- amorphous In-Ga-Zn-O (In:Ga:Zn = 2:1:1), In atom (bonded to 5 O; to 6 O without the defect; 2.13 Å from the defect) at an O vacancy with one H 2.6 Å away (charge -1; as H on metal; the missing O was bonded to 2 In and 2 Zn; the metals nearest to the vacant site are Zn at 1.6 Å, In at 1.9 Å, In at 2.1 Å, Zn at 2.5 Å and Zn at 3.5 Å): r2SCAN (remark: not checked against measurements; a learned potential made the glass; metals trap two of the electrons, and in HSE06 such forms are almost never as stable as charge +1; without the cell's charged background, about 0.2 eV higher per unit of positive charge; with the core hole its sign may differ) initial-state In 1s core-level binding energy shift relative to the In average in the defect-free film 0.63 eV, initial-state ΔBE(In 1s) vs. the same atom without the defect 0.55 eV
- decomposition of surface-bound NH2N to surface-bound NHN and hydrogen adatom on Pt(111): harmonic transition-state theory on optB88-vdW//rev-vdW-DF2 (remark: the same calculation in rev-vdW-DF2 missed its lab check on barriers) log10 of the forward rate constant in s⁻¹ at 200 °C 6.2, log10 of the forward rate constant in s⁻¹ at 300 °C 7.4, log10 of the forward rate constant in s⁻¹ at 400 °C 8.3, log10 of the reverse rate constant in s⁻¹ at 300 °C, per site at unit coverages 6.9
- Si(110) slab with H atoms on the remaining surface sites, band of the Si-H stretch of SiH bonded to Ge and two Si (one mode per cell) beside the reacting site before the step SiHCl3(g) → SiHCl2* + Cl* (at two bonded surface atoms (bare Ge and bare Ge)), 1.3 nm² cell: PBEsol ν̃_harm 2061 1/cm
- Ge at the Σ13 (510) symmetric tilt grain boundary about [001] in bcc Mo, one solute atom per 0.76 nm²: RPBE (remark: the same calculation in r2SCAN missed its lab check) impurity segregation energy from substitutional solution in bulk molybdenum, energetically most favourable site (negative if bound) -0.88 eV
- Al-doped Zn2SnO4 (P4122) with 3.12% of the Zn sites substituted (7.7×10²⁰ cm⁻³), periodic array of neutral dopants, site beside 6 O, at the undoped r2SCAN lattice, no spin-orbit coupling: r2SCAN (remark: not checked against measurements) Fermi level relative to the conduction band minimum in the rigid-band model of the undoped host with the same number of electrons 0.966 eV, rigid-band density of states at the Fermi level of the undoped host at the same electron concentration 1.5e+21 per eV per cm³
- YAG (YAG) [Ia-3d], Cr(Y) defect: r2SCAN with HSE06 band edges (remark: less sure for a partly filled d or f shell; the host's gap may be too narrow; this method missed its lab check) (+1/0) defect level above the top of the valence band 1.70 eV, (+1/0) defect level below the bottom of the conduction band 4.55 eV, (0/-1) defect level above the top of the valence band 4.26 eV, (0/-1) defect level below the bottom of the conduction band 1.99 eV
- amorphous Al2O3 surface with 7.2 OH nm⁻², etch step *Al + *OH + HI(g) → *Al-I + H2O(g) (HI turning OH into H2O), 1.11 nm² cell: ωB97M-V//r2SCAN+rVV10 (remark: not checked against measurements; a higher saddle may lie on the way; a lower path may exist; one patch of a glass that a learned potential made; other bonds change too; the saddle covers only a later part of the step; the surface is metastable, as it has a lower form) activation barrier relative to the initial state 0.03 eV, apparent activation barrier relative to the separated reactants -0.67 eV
- cubic lanthana [Ia-3], Cl(i) defect: HSE06 (remark: a lower state may be missing; a further charge may be stable; this method missed its lab check) highest stable charge state 1 e
- cubic scandium trialuminide [Pm-3m], Cd(Al) defect: RPBE on r2SCAN geometries (remark: not checked against measurements) dissolution energy of Cd with elemental bulk Cd and Al as reference states 0.47 eV
- the gas-phase ligand exchange Ta(N(CH3)2)5 + SiH2Cl2 → TaH(N(CH3)2)4 + SiHCl2N(CH3)2: ωB97X-D3(BJ) reaction entropy ΔS_r (298 K, 1 bar) 39.5 J/(mol K), reaction zero-point energy change ΔE_ZPE -1.1 kJ/mol
- paraguanajuatite (bismuth(III) selenide), I(Se) defect, on the 6c site with 3 Bi neighbours at a mean 2.85 Å, with the pure elements as reservoirs: rev-vdW-DF2 with HSE06 band edges (remark: not checked against measurements) defect formation energy E^f for a mid-gap Fermi level -0.04 eV, preferred defect charge q with the electron chemical potential at mid-gap 1 e
- gaseous Ti(NMe2)2(OH), name: bis(dimethylamido)(hydroxo)titanium: G0W0@ωB97X-D3(BJ)//ωB97X-D3(BJ) (remark: not checked against measurements) vertical ionization energy from occupied level 13 (counted from the HOMO, degenerate levels as one) 15.3 eV, vertical ionization energy from occupied level 14 (counted from the HOMO, degenerate levels as one) 15.7 eV, vertical ionization energy from occupied level 15 (counted from the HOMO, degenerate levels as one) 16.2 eV, vertical ionization energy from occupied level 16 (counted from the HOMO, degenerate levels as one) 19.7 eV, vertical ionization energy from occupied level 17 (counted from the HOMO, degenerate levels as one) 22.7 eV, vertical ionization energy from occupied level 18 (counted from the HOMO, degenerate levels as one) 27.0 eV
- amorphous GaZnO_x (Ga/Zn = 1/1), Ga atom (bonded to 4 O at 1.81 to 1.90 Å) (the 3rd highest in coupling of 3 such), defect-free, quenched sample 3: HSE06 on r2SCAN geometries (remark: such values missed their lab check; a learned potential made the glass) ⁷¹Ga QCC (C_Q) 15.9 MHz
- the gas-phase dissociative electron attachment e⁻ + BCpMe2 → BMe2 + Cp⁻: ωB97M-V//ωB97X-D3(BJ) (remark: not checked against measurements) reaction threshold energy from thermochemistry at 0 K 1.90 eV
- zinc-blende BP [F-43m], Gd on B's site: HSE06 (remark: not converged with the cell's size; 4f levels left out) (+1/0) defect level above the top of the valence band 0.39 eV, (+1/0) defect level below the bottom of the conduction band 1.57 eV
- substitutional Ag at a top-layer Sc site of the Sc-terminated ScSi(010) surface, axes c < a < b: BEEF-vdW on rescaled rev-vdW-DF2 geometries (remark: the same calculation in rev-vdW-DF2 missed its lab check on pure metals) E_sub (Ag replacing Sc, solid Ag and Sc as references) 1.89 eV, E_segr from a like site at 4.8 Å depth to this site (negative if exothermic) -0.63 eV